{"formula": "CH3CH2CH2CH2* → CH3CH2CH2CH* + H* on Al/Ru-terminated RuAl(110)", "xc": "r2SCAN+rVV10//rev-vdW-DF2", "remark": "not checked against measurements; the slab's lower magnetic state isn't used", "reaction energy (each species adsorbed separately) [eV]": -0.38}
{"formula": "intermediate of the gas-phase ligand exchange Sc(Me-amd)3 + BH3 → ScH(Me-amd)2 + BH2N(C(CH3)(NCH3))(CH3)", "case": "singlet, with both the old and the new bonds; Me-amd: N,N'-dimethylacetamidinate", "xc": "r2SCAN-D4//ωB97X-D3(BJ)", "remark": "not checked against measurements", "enthalpy at 298 K relative to the separated reactants [kJ/mol]": -198.9}
{"formula": "dissociation of adsorbed CH3CHCH into adsorbed CH2CHCH and H on Ni/Si-terminated NiSi(010) (b < a < c setting)", "xc": "rev-vdW-DF2", "remark": "this method missed its lab check", "activation barrier from the adsorbed reactant [eV]": 0.87}
{"formula": "isolated Co(ads) at step B (triangular microfacet) of Mg(0001)", "xc": "transition-state theory on PBEsol with r2SCAN+rVV10's prefactor", "remark": "the same calculation in r2SCAN+rVV10 missed its lab check on barriers; the adatom is metastable, as it's lower once it enters or rearranges the surface", "rate per path of hopping along the step's foot (25 °C) [s⁻¹]": 2.1e+07, "rate per path of hopping along the step's foot (100 °C) [s⁻¹]": 2e+08, "rate per path of hopping along the step's foot (250 °C) [s⁻¹]": 2.7e+09, "rate per path of hopping along the step's foot (400 °C) [s⁻¹]": 1.1e+10}